monoclinic BiBr2P2V (Pm, #6); HSEsol; largest spin moment on one atom: 1.220 μB
hexagonal vanadium disilicide, (0001) facet, 4.2 Å film; PBE; work function: 4.32 eV [measured: VSi2 (P6222): work function = 3.2 eV (298 K)]
K2ClBr (R-3m); r2SCANh; theoretical widest gap near the Fermi level: 6.203 eV; theoretical gap between filled and empty levels: 6.203 eV
NbWSi4 (P21/m), (010) surface, 6.9 Å film; MACE-MPA-0 (machine-learned potential); surface energy: 1.84 J/m2
TiMo2ReS8 (Pmm2), neutral S vacancy (next to 1 Mo and 2 Ti), 24-atom cell; r2SCAN; density of states within about 0.4 eV of the Fermi level: 0.336 states/eV per atom
antifluorite Mg2Sn (Fm-3m), (111) surface, 7.9 Å film; revPBE (remark: doubtful: it includes the strain energy of another functional's geometry); surface energy: 0.42 J/m2
hexagonal MoNb2S8W (P-6m2, #187), Sb_{S} (site 1 of 4), 1 in 24; rev-vdW-DF2; substitution energy: 2.26 eV
rhombohedral Cd2HgS5Zn2 (R3m, #160); MACE-MPA-0 (machine-learned potential); volume: 23.9 Å³/atom
TiAl (P-6m2), (11-20) surface, 7.1 Å film; PBEsol; work function: 3.45 eV
monoclinic Al3As2O12P (C2, #5); MACE-MPA-0 (machine-learned potential); bulk modulus: 27 GPa
cubic GeIrMn2 (F-43m, #216); r2SCAN; magnetic moment: 1.77 μB/atom
cubic MnZn (Pm-3m, #221), Ni_{Mn}, 25% Ni; PBE; density of states within about 0.4 eV of the Fermi level: 0.548 states/eV per atom; spin polarisation near the Fermi level: -40.56 %; net spin moment of the cell: 8.099 μB; largest spin moment on one atom: 2.671 μB
monoclinic HLi4P (C2/c, #15), neutral V_{Li}, 24-atom cell; r2SCAN (remark: doubtful); net spin moment of the cell: 0.500 μB; largest spin moment on one atom: 0.109 μB
trigonal Cu2GaInO4 (P-3m1, #164), (10-10) facet, 10.9 Å film; MACE-MPA-0 (machine-learned potential); surface energy: 0.53 J/m2
Ba2CoMnO5 (P4/mmm); PET-OMat-S (machine-learned potential); volume: 14.5 Å³/atom
Ga3PAsSb (P3m1), neutral As-on-P antisite, 24-atom cell; LDA; density of states within about 0.4 eV of the Fermi level: 0.048 states/eV per atom
CoNiSi4 (P4/mmm), (101) surface, 12.3 Å film; revPBE (remark: doubtful: it includes the strain energy of another functional's geometry); surface energy: 1.27 J/m2
CaZnO2 (P3m1), neutral Zn interstitial, 36-atom cell, from the pure elements; PET-OMat-S (machine-learned potential); formation energy: 0.86 eV
double perovskite La2MgO6Ti, (010) facet, 11.1 Å film; revPBE; electron affinity: 2.55 eV
rhombohedral GaInO6Sc2 (R3, #146); PBEsol; volume: 11.4 Å³/atom
Si3N4 (silicon nitride), film, in (0001) orientation,, about 7 Å thick, with Sb for the outermost N; revPBE+D3(BJ); electron affinity: 3.47 eV
Bi2BrI5 (Cm), sheet, 1 layer; PBE+D3(BJ); formation energy: -0.74 eV/atom
hexagonal BiNa6P (P-6m2, #187), neutral V_{Na} (11-fold site), 24-atom cell; HSEsol (remark: doubtful: a missing or small moment may come from starting with too little spin, or none); theoretical gap between filled and empty levels: 0.000 eV; net spin moment of the cell: 0.000 μB; largest spin moment on one atom: 0.000 μB
Sr2CuAsO6 (Fm-3m), In substituting for As, 1 in 4; SevenNet-0 (machine-learned potential); substitution energy: 2.38 eV